According to a mean-field microkinetic model on optB88-vdW//rev-vdW-DF2 (worse than guessing on published processes), Ni(CO)4 + O3 + H2 thermal ALD of Ni on an Ni(111) substrate, reactants dosed in the order listed (doses: 10 Pa for 2 s then 100 Pa for 10 s then 100 Pa for 10 s, with 5 s purges) (remark: this model missed its lab check; the model has no sink for the precursor's carbon, so any that stays limits growth; no sign that the precursor is stable; saturation is unsure, as dense layers rebuild the surface) has a highest temperature of the ALD window (scanned from 50 to 400 °C) of 50 °C.